Calculated properties

With MS-PBEl, we obtain for VHf2SSe5 [Cm] an average DOS within approximately ±0.2 eV of the Fermi level of 0.280 states/eV per atom, a spin polarization P close to the Fermi level of 68.28 % and a largest local magnetic moment (spin contribution) of 1.340 Bohr magnetons.